DFT results

tetragonal Ta<sub>2</sub>WRu (P4/mmm, No. 123), +1.5% axial strain in the [110] direction; PET-OMat-S (machine-learned potential) (remark: without LO-TO splitting); highest-frequency Γ mode without LO–TO splitting: 206 1/cm
ZrRh (Pm-3m); optB88-vdW; B<sub>0</sub>: 170 GPa